Within scalar-relativistic PBE0, the K–Os pair (neutral atoms, isolated) (lowest electronic state found, head-on collision, by centre-of-mass energy) (remark: not checked against measurements) is found to have a distance of closest approach r_0 at E = 300 eV of 0.843 Å, a distance of closest approach r_0 at E = 1000 eV of 0.612 Å and a distance of closest approach r_0 at E = 3000 eV of 0.4338 Å.

the reaction Al(CH2CHCH2)(CH3)* → Al(CH3)* + CH2CHCH2* on Al/Ir-terminated IrAl(110) was studied in harmonic transition-state theory on r2SCAN+rVV10//rev-vdW-DF2 (remark: the same calculation in rev-vdW-DF2 missed its lab check on barriers), where its log₁₀ of the forward rate constant k_f (s⁻¹) at 200 °C equals 10.4, its log₁₀ of the forward rate constant k_f (s⁻¹) at 300 °C equals 10.8, its log₁₀ of the forward rate constant k_f (s⁻¹) at 400 °C equals 11.1 and its log10 of the reverse rate constant in s⁻¹ at 300 °C, per site at unit coverages equals 5.2.

Within RPBE ΔSCF on r2SCAN+rVV10 geometries, a C atom (in C5H9N2, which has no bond to the surface; bonded to 3 H and N; one of 2 alike) of reacted 1,3-dimethylimidazol-2-ylidene (turned into C5H9N2 (with H from the slab, with no bond to the surface)) on Ru(0001), with a full layer of H in fcc hollows (coverage 0.99 per nm²) (remark: not checked against measurements; other products may be lower; the hole is probably overscreened in this small cell; a charge-transfer final state, so the main line may lie higher) is found to have a core-level C 1s binding-energy shift (relative to C bonded to 3 H and N in gaseous IMe, after adding the adsorbate-free surface's work function) of 0.45 eV.

Within DFT-HSE06, Si(Te) in hexagonal molybdenum(IV) telluride is found to have a maximum stable charge state, q_max of 0.00 e.